Computed values

[Stillinger-Weber (force field)] CdZn4S2Se3 in R3m, -1.2% biaxial strain in the (0001) plane: strain energy per atom = 2.616 meV atom⁻¹, mean in-plane stress (negative in compression) = -1.553 GPa
[DFT-r2SCAN] monoclinic AgCu₂S₂O₁₀ in C2/m, monoclinic, uniaxial strain ∥ [010]: -3%, transverse dimensions constant: strain energy per atom = 3.468 meV atom⁻¹, uniaxial stress (+ tensile, − compressive) = -2.494 GPa
[optPBE-vdW] Cu2HgSnTe4 in I-42m, +3% biaxial strain in the (100) plane, other dimensions held: strain energy per atom = 14.24 meV atom⁻¹, mean in-plane stress (negative in compression) = 2.295 GPa
[SevenNet-0 (machine-learned potential)] monoclinic Ag₉Cu₃Sn₄ in Pm, monoclinic, ε_biax = -4.5% in the (010) plane, all other strains zero: strain energy per atom = 47.51 meV atom⁻¹, mean in-plane stress (negative in compression) = -11.00 GPa
[DFT-PBEsol] trigonal lanthanum lutetium oxide (LaLuO₃) in P3m1, trigonal, biaxial ε_∥ = +0.8%, (112̄0) plane: strain energy per atom = 0.703 meV atom⁻¹, mean in-plane stress (negative in compression) = 1.150 GPa
[PET-MAD-S 1.6+D3(BJ) (machine-learned potential)] monoclinic C₃H₉ClSi in P2₁/m, monoclinic, sheared by +1.8% between the [001] and [010] axes: strain energy per atom = 0.052 meV atom⁻¹, shearing stress = 0.081 GPa
[PET-OMat-S (machine-learned potential)] In5P2As3 in I-4m2, +1.6% biaxial strain in the (110) plane: strain energy per atom = 3.231 meV atom⁻¹, mean in-plane stress (negative in compression) = 1.138 GPa
[rev-vdW-DF2] rhombohedral Ag₂WBr₆ in R3̄, rhombohedral, biaxial ε_∥ = +0.75%, (0001) plane: strain energy per atom = 0.391 meV atom⁻¹, mean in-plane stress (negative in compression) = 0.388 GPa
[DFT-r2SCAN] monoclinic AgCd₂GaSe₄ in Cm, monoclinic, biaxial ε_∥ = +2%, (010) plane: strain energy per atom = 4.711 meV atom⁻¹, mean in-plane stress (negative in compression) = 1.498 GPa
[SevenNet-l3i5 (machine-learned potential)] hexagonal Ba₃SrTa₂O₉ in P6₃/m, hexagonal, biaxial ε_∥ = +0.8%, (0001) plane: strain energy per atom = 1.067 meV atom⁻¹, mean in-plane stress (negative in compression) = 1.244 GPa
[DFT-PBEsol] Cu2ZnSnS4 in I-42m, +0.75% uniaxial strain along [110]: strain energy per atom = 0.265 meV atom⁻¹, uniaxial stress (+ tensile, − compressive) = 0.660 GPa
[DFT-PBEsol] orthorhombic ZnSnAsP in I2₁2₁2₁, orthorhombic, +2.4% uniaxial strain parallel to [100]: strain energy per atom = 2.648 meV atom⁻¹, uniaxial stress (+ tensile, − compressive) = 1.585 GPa
[HISS+SOC] rhombohedral Ti₃Te₄ in R3̄, rhombohedral, biaxial ε_∥ = -1%, (0001) plane: strain energy per atom = 0.816 meV atom⁻¹, mean in-plane stress (negative in compression) = -0.476 GPa
[PET-MAD-S 1.6 (machine-learned potential)] rhombohedral ordered Sc₀.₆In₀.₂Al₀.₂N in R3m, rhombohedral, biaxial ε_∥ = -0.75%, (101̄0) plane: strain energy per atom = 1.736 meV atom⁻¹, mean in-plane stress (negative in compression) = -3.470 GPa
[rVV10] C2H6Hg in P21/c, +2.25% shear strain between [001] and [010]: strain energy per atom = 0.108 meV atom⁻¹, shearing stress = 0.158 GPa
[MACE-MPA-0 (machine-learned potential)] pyrite-type PbO2 in Pa-3, +4.5% uniaxial strain along [001], other dimensions held: strain energy per atom = 17.21 meV atom⁻¹, uniaxial stress (+ tensile, − compressive) = 8.692 GPa
[DFT-PBEsol] tetragonal RbGaHf₂O₆ in P4/mmm, tetragonal, biaxial ε_∥ = +1.5%, (110) plane (remark: doubtful: two programs disagree under PBEsol): strain energy per atom = 6.205 meV atom⁻¹
[PET-OMat-S (machine-learned potential)] orthorhombic RuCoNi₂ in Imm2, orthorhombic, -1.5% uniaxial strain parallel to [001]: strain energy per atom = 2.145 meV atom⁻¹, uniaxial stress (+ tensile, − compressive) = -3.848 GPa
[PET-MAD-S 1.6 (machine-learned potential)] monoclinic In₄N₃P in Cm, monoclinic, biaxial ε_∥ = +0.8%, (001) plane: strain energy per atom = 1.290 meV atom⁻¹, mean in-plane stress (negative in compression) = 1.424 GPa
[DFT-PBEsol] tetragonal Cu₂CdSnTe₄ in I4̄2m, tetragonal, ε_biax = +2.4% in the (110) plane, all other strains zero: strain energy per atom = 11.28 meV atom⁻¹, mean in-plane stress (negative in compression) = 2.538 GPa
[MEAM (force field)] D03 triiron aluminide, uniaxial strain ∥ [110]: +1.5%, transverse dimensions constant: strain energy per atom = 2.228 meV atom⁻¹, uniaxial stress (+ tensile, − compressive) = 3.927 GPa
[MACE-MPA-0+D3(BJ) (machine-learned potential)] monoclinic ordered Sn₀.₅Ge₂Si₀.₅N₄ in Pm, monoclinic, sheared by +5.4% between the [100] and [010] axes: strain energy per atom = 4.974 meV atom⁻¹, shearing stress = 2.278 GPa
[PET-OMat-S (machine-learned potential)] Cr3Al2B2 in Cmmm, -1% biaxial strain in the (001) plane (remark: not the ground state): strain energy per atom = 2.502 meV atom⁻¹, mean in-plane stress (negative in compression) = -3.844 GPa
[DFT-r2SCAN] rhombohedral NaRhF₆ in R3̄, rhombohedral, biaxial ε_∥ = +1%, (0001) plane (remark: doubtful: the cell may not be fully relaxed): strain energy per atom = -0.166 meV atom⁻¹
[DFT-r2SCAN] monoclinic NaMg₂AlSeS₃ in Cm, monoclinic, biaxial ε_∥ = +1%, (010) plane: strain energy per atom = 0.845 meV atom⁻¹, mean in-plane stress (negative in compression) = 0.628 GPa
[DFT-PBEsol] trigonal CaRhO₆Br in P312, trigonal, biaxial ε_∥ = -2.4%, (0001) plane: strain energy per atom = 13.78 meV atom⁻¹, mean in-plane stress (negative in compression) = -7.441 GPa
[MACE-MPA-0 (machine-learned potential)] monoclinic BaSrGeAs₂ in P2₁, monoclinic, biaxial ε_∥ = +1.5%, (001) plane: strain energy per atom = 3.091 meV atom⁻¹, mean in-plane stress (negative in compression) = 1.065 GPa
[EAM (force field)] tetragonal Ti₂Fe in I4/mmm, tetragonal, biaxial ε_∥ = +0.5%, (110) plane (remark: doubtful: it relaxed to a cell whose proportions differ from the given one's by over 8%): strain energy per atom = 0.585 meV atom⁻¹, mean in-plane stress (negative in compression) = 1.226 GPa
[GFN1-xTB (tight binding)] trigonal Si₃GeSn₂ in P3m1, trigonal, biaxial ε_∥ = -2%, (0001) plane: strain energy per atom = 7.068 meV atom⁻¹, mean in-plane stress (negative in compression) = -1.908 GPa
[DFT-PBEsol] TlSe-type In₀.₅Ga₀.₅Te in I4/mcm, tetragonal, +3% uniaxial strain parallel to [100]: strain energy per atom = 2.677 meV atom⁻¹, uniaxial stress (+ tensile, − compressive) = 1.014 GPa
[DFT-r2SCAN] Cr6InSi in Pm-3, +2% biaxial strain in the (001) plane (remark: doubtful): strain energy per atom = 10.68 meV atom⁻¹
[DFT-HSE06] tetragonal Ba₂Ga₃Al₄Ge in P4̄m2, tetragonal, biaxial ε_∥ = +3%, (001) plane (remark: doubtful): strain energy per atom = 13.38 meV atom⁻¹